* ordered Hf0.5Zr0.5O2 in No. 115: LDA calculated direct band gap 4.314 eV
* SnTlKF6 in No. 156: MS2 (remark: doubtful: it includes the strain energy of another functional's geometry) ΔE_f -2.41 eV/atom
* RuPO3, sheet: WC net magnetization 0.19 μB per atom
* HfZr2MoB8 in Pmmm: r²SCAN DOS within ~0.4 eV of E_F 0.234 states/eV per atom
* ordered Cd0.5Zn0.5Se in No. 115, +3% (001) biaxial strain: r2SCAN+rVV10 (remark: doubtful: the result may have an error that comes from the set-up or the analysis) hole conductivity effective mass (directional harmonic mean) 0.362 m_0
* alpha-HfNBr, pressure: 6 GPa: PBE+D3(BJ) longest Hf–neighbour distance in the first coordination sphere 2.115 Å, volume change -10.93 %
* YAgSTe in Pmm2, -2% biaxial strain in the (001) plane: PBEsol (remark: doubtful: the gap is so narrow that the bands may be inverted) electron effective mass 0.53 m_0
* ZrSiC2 in P63mc, -3% biaxial strain in the (0001) plane, other dimensions held: GLLB-SC electron effective mass 0.48 m_0